With binary-encounter-Bethe (BEB) theory on Hartree-Fock orbitals with an ωB97M-V threshold, we obtain for gaseous n-C5H12 (name: pentane) (remark: not checked against measurements) a total electron-impact ionization cross section at 12 eV of 0.0846 Å², a total electron-impact ionization cross section at 15 eV of 1.11 Å², a total electron-impact ionization cross section at 20 eV of 4.15 Å², a total electron-impact ionization cross section at 30 eV of 8.80 Å², a total electron-impact ionization cross section at 50 eV of 12.8 Å² and a total electron-impact ionization cross section at 70 eV of 13.6 Å². With binary-encounter-Bethe (BEB) theory on Hartree-Fock orbitals with an ωB97M-V threshold, we obtain for gaseous GaCl2(NSi2H6) (name: dichloro(disilylamido)gallium) (remark: not checked against measurements) a total electron-impact ionization cross section at 12 eV of 0.254 Å², a total electron-impact ionization cross section at 15 eV of 1.88 Å², a total electron-impact ionization cross section at 20 eV of 6.30 Å², a total electron-impact ionization cross section at 30 eV of 12.4 Å², a total electron-impact ionization cross section at 50 eV of 17.0 Å² and a total electron-impact ionization cross section at 70 eV of 17.8 Å².